DFT results

Crystal & Symmetry & System & Method & Remark & Isotropic ²⁹Si hyperfine coupling a [MHz] & Axial ²⁹Si hyperfine coupling b (A∥ = a + 2b) [MHz] \\
\hline
diamond cubic Si & Fd-3m & Ni on Si's site, charge +1, spin 1/2, about C3v symmetry, nucleus: Si with 4 Si at 2.35 to 2.37 Å, 3.92 Å from the atom with the most spin, mean of 3 alike & HSE06 & sensitive to the k-mesh; the isotropic part lacks core polarization & -16.6 & -4.93 \\